{"compound": "L12 Pt3Zr", "system": "mobile electrons", "method": "r²SCAN + spin-orbit coupling", "remark": "The undoped crystal's own electrons and holes change the coefficient by 10 μV/K or more up to 10²¹ per cm³ at 300 K, up to 10²¹ at 600 K and up to 10²¹ at 900 K, and the second set's often at heavier doping and lower temperature too. Those values hang on the overlap, and on giving electrons and holes the same relaxation time. HSE06 gives these bands no gap", "Seebeck coefficient α for a doping density of 1e+18/cm³ at 600 K [μV/K]": -20, "Seebeck coefficient α for a doping density of 1e+19/cm³ at 600 K [μV/K]": -20, "Seebeck coefficient α for a doping density of 1e+20/cm³ at 600 K [μV/K]": -22, "Seebeck coefficient α for a doping density of 1e+21/cm³ at 600 K [μV/K]": -32}
{"compound": "CaMn4Al8", "space_group": "I4/mmm", "method": "r²SCAN", "remark": "without LO-TO splitting", "maximum zone-center phonon frequency (no LO-TO splitting) [cm-1]": 373}
{"compound": "Rb3I2Cl", "space_group": "P-3m1", "method": "r²SCAN+rVV10", "Rb root mean square displacement (1D RMSD) at 298 K [angstrom]": 0.185, "I root mean square displacement (1D RMSD) at 298 K [angstrom]": 0.187, "Cl root mean square displacement (1D RMSD) at 298 K [angstrom]": 0.182}
{"compound": "monoclinic CrAgP2S6", "space_group": "P2/c", "method": "r²SCAN+rVV10", "√⟨u_a²⟩ of Ag at 298 K [angstrom]": 0.218, "rms displacement u_rms of Ag along [010] at T = 298 K [angstrom]": 0.144, "root-mean-square displacement of silver along the c axis at 298 K [angstrom]": 0.208, "√⟨u_a²⟩ of Cr at 298 K [angstrom]": 0.107, "rms displacement u_rms of Cr along [010] at T = 298 K [angstrom]": 0.086, "root-mean-square displacement of chromium along the c axis at 298 K [angstrom]": 0.085}
{"compound": "monoclinic SnPO3F", "space_group": "P2_1/c", "system": "p-type conduction", "method": "HSE06 + spin-orbit coupling", "Seebeck coefficient α for a doping density of 1e+18/cm³ at 300 K [μV/K]": 571, "Seebeck coefficient α for a doping density of 1e+19/cm³ at 300 K [μV/K]": 375, "Seebeck coefficient α for a doping density of 1e+20/cm³ at 300 K [μV/K]": 192, "Seebeck coefficient α for a doping density of 1e+21/cm³ at 300 K [μV/K]": 68}
{"compound": "tetragonal Zn12Sm", "space_group": "I4/mmm", "method": "r²SCAN", "Sm root mean square displacement (1D RMSD) at 0 K [angstrom]": 0.033, "Zn root mean square displacement (1D RMSD) at 0 K [angstrom]": 0.048}
{"compound": "SrCaAl4O8", "space_group": "Imm2", "system": "at 600 K", "method": "r²SCAN", "frequency at which the normalised accumulated lattice thermal conductivity reaches 50% [cm-1]": 91, "frequency at which the normalised accumulated lattice thermal conductivity reaches 90% [cm-1]": 680}
{"compound": "tetragonal BeCdTe2", "space_group": "I-42d", "system": "300 K", "method": "r²SCAN+rVV10", "a-axis κ_ph within one 100 nm crystallite [W/mK]": 3.2, "b-axis κ_ph within one 100 nm crystallite [W/mK]": 3.2, "lattice thermal conductivity κ_L of an individual 100 nm crystallite along the c axis [W/mK]": 2.3}
{"compound": "Sr4P2Te", "space_group": "Fd-3m", "method": "r²SCAN+rVV10", "mean Sr on-site force constant [N/m]": 74, "mean P on-site force constant [N/m]": 87, "mean Te on-site force constant [N/m]": 59}
{"compound": "MgGaAlTeSe3", "space_group": "P1", "system": "electrons", "method": "HSE06 + spin-orbit coupling", "Seebeck coefficient α for a doping density of 1e+18/cm³ at 300 K [μV/K]": -315, "Seebeck coefficient α for a doping density of 1e+19/cm³ at 300 K [μV/K]": -145, "Seebeck coefficient α for a doping density of 1e+20/cm³ at 300 K [μV/K]": -76, "Seebeck coefficient α for a doping density of 1e+21/cm³ at 300 K [μV/K]": -29}
{"compound": "orthorhombic RuY3", "space_group": "Pnma", "method": "r²SCAN", "room-temperature resistivity [μΩ cm]": 130.0}
{"compound": "hexagonal K3Ta3O12B2", "space_group": "P-62m", "system": "300 K", "method": "r²SCAN", "lattice contribution to the thermal conductivity [W/mK]": 2.2, "κ_lat without phonon-isotope scattering [W/mK]": 2.2, "lattice thermal conductivity at a grain size of 100 nm [W/mK]": 2.1, "phonon thermal diffusivity [mm²/s]": 0.97, "volumetric specific heat at constant volume [MJ/(m³ K)]": 2.31, "C_v-weighted anharmonic phonon linewidth as % of frequency": 5.8}
{"compound": "monoclinic ZrCu2Ba2Se5", "space_group": "C2/m", "method": "r²SCAN+rVV10", "phonon band center [cm-1]": 125, "Debye temperature from the first moment of the phonon density of states [K]": 240, "width of the largest phonon bandgap [cm-1]": 0, "E_ZPE [meV/atom]": 23.3, "specific heat c_v at 298 K [J/(g K)]": 0.271}
{"compound": "Sr2PtHfO6", "space_group": "C2/m", "method": "r²SCAN", "strongest IR peak position [cm-1]": 599, "IR intensity of the most intense mode [km/mol]": 2333, "total infrared intensity [km/mol]": 10421, "highest infrared-active longitudinal optical mode frequency [cm-1]": 764}
{"compound": "cubic Ni2Nb4N", "space_group": "Fd-3m", "method": "r²SCAN", "EPC constant λ": 0.34, "proportion of the total e-ph coupling strength λ carried by the three lowest-lying branches [%]": 5, "critical temperature for superconductivity [K]": 0.00, "superconducting critical temperature T_c (anisotropic calculation) [K]": 0.00, "electronic specific heat coefficient γ including electron-phonon enhancement [mJ/(K² mol of formula units)]": 12, "total DOS at the Fermi level (both spins) [per eV per atom]": 0.54}
{"compound": "tetragonal Ga2AgAsSe2", "space_group": "I-4m2", "method": "r²SCAN + spin-orbit coupling", "remark": "The undoped crystal's own electrons and holes change the coefficient by 10 μV/K or more up to 10¹⁹ per cm³ at 600 K and up to 10¹⁹ at 900 K, and the second set's often at heavier doping and lower temperature too. Those values, of which some even have their sign reversed, hang on the gap, and on giving electrons and holes the same relaxation time. r2SCAN usually makes a gap too narrow. HSE06 gives these bands a gap of 0.84 eV", "intrinsic charge-carrier density (n_i, 300 K) [cm^-3]": 3.4e+15, "intrinsic charge-carrier density (n_i, 600 K) [cm^-3]": 3.9e+17, "intrinsic charge-carrier density (n_i, 900 K) [cm^-3]": 2.7e+18}
{"compound": "La2NiPtO6", "space_group": "P21/c", "system": "at 600 K", "method": "r²SCAN+U", "frequency ω at which the normalized cumulative κ_L of 100 nm grains reaches 50% [cm-1]": 60, "frequency ω at which the normalized cumulative κ_L of 100 nm grains reaches 90% [cm-1]": 165}
{"compound": "orthorhombic CrCaSrF7", "space_group": "Pnma", "method": "r²SCAN+U", "mean Sr on-site force constant [N/m]": 129, "mean Ca on-site force constant [N/m]": 141, "mean Cr on-site force constant [N/m]": 477, "mean F on-site force constant [N/m]": 116}
{"compound": "ScIn3S6", "space_group": "R3", "method": "r²SCAN", "Sc phonon band center [cm-1]": 200, "In phonon band center [cm-1]": 113, "S phonon band center [cm-1]": 234}
{"compound": "orthorhombic PdCs2Sb2", "space_group": "Cmcm", "system": "mobile electrons", "method": "HSE06 + spin-orbit coupling", "maximum power factor divided by relaxation time at 300 K [×10¹⁰ W/(m K² s)]": 15, "maximum power factor divided by relaxation time at 600 K [×10¹⁰ W/(m K² s)]": 38, "maximum power factor divided by relaxation time at 900 K [×10¹⁰ W/(m K² s)]": 55}
{"compound": "rhombohedral Bi3O3S", "space_group": "R-3", "method": "r²SCAN", "Bi–O nearest-neighbor distance [angstrom]": 2.20, "Bi–S nearest-neighbor distance [angstrom]": 2.88}
{"compound": "monoclinic Cd2Mg2TeSe3", "space_group": "C2", "method": "r²SCAN", "remark": "signs depend on the cell's orientation", "second-order non-linear optical coefficient d23 [pm/V]": -13.6, "second-order non-linear optical coefficient d16 [pm/V]": 13.1, "second-order non-linear optical coefficient d14 [pm/V]": -8.51, "second-order non-linear optical coefficient d22 [pm/V]": 0.23}
{"compound": "monoclinic Sn4Ni3", "space_group": "C2/m", "method": "PBEsol + spin-orbit coupling", "ħω_p [eV]": 4.9, "Fermi-surface rms of the electron group velocity [×10⁶ m/s]": 0.64, "logarithmic average phonon frequency ω_log [meV]": 14, "α²F(ω)/ω-weighted RMS phonon energy [meV]": 16, "EPC constant λ × second moment of the phonon energy ⟨ω²⟩ [meV²]": 67, "phonon energy at 50% of the integrated e-ph coupling strength λ [meV]": 15}
{"compound": "hexagonal CrCsF4", "space_group": "P-62m", "method": "r²SCAN+U", "remark": "without LO-TO splitting", "maximum zone-center phonon frequency (no LO-TO splitting) [cm-1]": 618}